| formula | case | theory | remark | segregation energy at the most stable site, relative to a substitutional site in bulk CuAl2 (negative = favorable segregation) [eV] |
|---|---|---|---|---|
| Sn on the Cu site at the (112)[1-10] symmetric tilt grain boundary in θ-CuAl2 | one solute atom per 0.83 nm² | RPBE | not checked against measurements | -0.35 |